Calculated properties

Cu2ZrSe3 in P21/m by rev-vdW-DF2 -> formation enthalpy -0.72 eV per atom